Relaxed structures from a DFT study of these cases:
- cleavage on the (100) plane of HfO2 (P42/nmc); tetragonal structure
- the (100) surface of HfO2 (P42/nmc); tetragonal structure, cut between atomic planes 1.79 Å apart, with Hf and O outermost on both sides

They can include metastable forms, forms that only their symmetry keeps from distorting, and reference structures, such as a clean host or a free molecule. Many lattices were held, and may come from another functional. Learned potentials proposed many of the starting structures, and made any amorphous part.

The crystal (HfO2), relaxed in r2SCAN with the lattice free:
{"group": "P4_2/nmc", "origin": 2, "cell": {"a": 3.572, "c": 5.181}, "sites": [["Hf", "2b", 0.25, 0.75, 0.75], ["O", "4d", 0.25, 0.25, 0.4487]]}

A slab (10 Hf and 20 O atoms), relaxed in r2SCAN with the first 6 atoms held:
30
Lattice="3.5721 0 0 0 5.1809 0 0 0 28.6" pbc="T T F"
O 0.001 1.029 13.394
Hf 1.787 2.59 13.394
O 0.001 3.619 13.394
O 1.787 1.56 15.18
O 1.787 4.151 15.18
Hf 0.001 5.18 15.18
O 0.006 4.566 6.049
O 0.005 2.139 6.119
Hf 1.791 3.43 6.416
Hf 0.004 0.774 7.616
O 1.791 4.818 7.869
O 1.79 2.153 7.97
O 3.571 1.186 9.722
O 0.005 3.734 9.907
Hf 1.793 2.739 9.975
Hf 0.003 0.069 11.502
O 1.786 1.552 11.596
O 1.789 4.187 11.621
O 0.001 1.037 16.979
O 3.57 3.583 16.954
Hf 1.784 2.52 17.073
Hf 3.567 5.031 18.599
O 1.783 4.036 18.668
O 1.789 1.403 18.853
O 3.57 0.436 20.605
O 3.569 2.952 20.706
Hf 1.783 1.815 20.959
Hf 3.568 4.34 22.159
O 1.783 0.45 22.455
O 1.781 3.204 22.526

The crystal (HfO2), relaxed in PBEsol with the lattice free:
{"group": "P4_2/nmc", "origin": 2, "cell": {"a": 3.565, "c": 5.152}, "sites": [["Hf", "2b", 0.25, 0.75, 0.75], ["O", "4d", 0.25, 0.25, 0.4523]]}
